DFT results

Calculations on a single layer of SnS-type GeS (biaxial strain ε = +2%, zero polar displacement, lattice fixed to that of the polar phase) with r2SCAN+rVV10 (remark: not checked against measurements) yield an energy referenced to the polar state of 956.33 meV per 4-atom cell.